Simulation summary

[r²SCAN on HSE06 geometries] 4H-silicon carbide [P6_3mc], boron-for-carbon substitution adjacent to a boron-for-silicon substitution, 4H polytype, charge -1, spin 1/2, on the hexagonal site of Si and the quasi-cubic site of C, about Cs symmetry, nucleus: Si with 3 C at 1.89 to 1.91 Å and 1 B at 1.94 Å, 1.94 Å from the atom with the most spin: net spin on the atom (in its Voronoi cell) = 0.008 electrons
[ωB97M-V//r²SCAN+rVV10 with a CCSD(T) cluster correction] β-Si3N4(0001) with 6.0 NH2 and 6.0 NH per nm², etch step (*N)2(*NH)SiF + HF(g) → (*N)(*NH)SiF2 + *NH (HF breaking the Si-N back bond (to *N), with a neighbouring group of the surface as the proton's relay), 1.50 nm² cell (remark: not checked against measurements): adsorption energy before reaction (negative if bound) = -0.63 eV, reaction energy (from the separated reactants to the product) = 0.12 eV
[r²SCAN] AlSb [F-43m], perfect screw dislocation, Burgers vector 1/2⟨110⟩, line along ⟨110⟩, lowest core structure found, dipole array with cores 21 Å apart (remark: the same calculation in HSE06 missed its lab check): highest filled level above the bulk valence band (with a bulk gap of 1.52 eV) = 0.17 eV, lowest empty level above the bulk valence band (with a bulk gap of 1.52 eV) = 1.19 eV
[PBEsol] Ni impurity at the Σ5 (310)[001] symmetric tilt grain boundary in face-centered cubic Rh, solute concentration at the boundary of 1 atom/0.91 nm² (remark: only its sign in r2SCAN was checked against measurements): Rice-Wang change in the work of separation per solute atom (negative if embrittling) (solute at its most stable site on either fracture surface) = -0.21 eV
[r²SCAN] tungsten, migration of the fluorine interstitial, path: the lowest for long-range travel (remark: the same calculation in PBEsol missed its lab check): lowest principal value of the saddle's elastic dipole less the ground state's orientation average (positive if it expands the crystal) = -7.3 eV, middle principal value of the saddle's elastic dipole less the ground state's orientation average (positive if it expands the crystal) = 1.9 eV, highest principal value of the saddle's elastic dipole less the ground state's orientation average (positive if it expands the crystal) = 6.2 eV
[optB88-vdW//r²SCAN+rVV10] a-Si2N2O with NH2, OH and NH surface densities of 1.7, 3.4 and 3.4 nm⁻², reaction O-H* + Ru(tmm)(CO)3 → O-Ru(CO)3(tmm·H)* (Ru(tmm)(CO)3 = tricarbonyl(trimethylenemethane)ruthenium), 1.18 nm² periodic slab model (remark: not checked against measurements; its edge-sharing tetrahedra may be unusually reactive; one patch of a glass that a learned potential made; the slab has a lower form): reaction energy (from the separated reactants to the adsorbed products) = -0.71 eV
[HSE06 on r²SCAN geometries] amorphous InGaZnO4, Zn atom (bonded to 4 O; 3.88 Å from the defect) at an O vacancy (charge 0; the missing O was bonded to 1 Ga and 2 Zn; nearest metals Ga at 1.5 Å, Zn at 1.5 Å, Zn at 2.2 Å, Ga at 3.2 Å and Ga at 3.6 Å) (remark: such values missed their lab check; a learned potential made the glass): quadrupole coupling C_Q of ⁶⁷Zn = 32.2 MHz
[RPBE//rev-vdW-DF2] Sc4C3 [I-43d] (remark: not checked against measurements): harmonic enthalpy of formation at 298 K = -0.496 eV/atom